{"compound": "Cs4TiO4", "space_group": "P2_1/c", "method": "HSE06", "calculated minimum direct energy gap [eV]": 4.54}
{"compound": "Sr2ZnO3", "space_group": "Pnma", "method": "r²SCAN", "ΔE_f [eV atom⁻¹]": -2.52}
{"compound": "Ba2CaB2N4", "space_group": "R-3m", "system": "(11-20) surface", "method": "r²SCAN", "γ_surf [J m-2]": 1.79}
{"compound": "HeTi8O16", "space_group": "Cm", "method": "r²SCAN", "ΔE_f [eV atom⁻¹]": -3.10}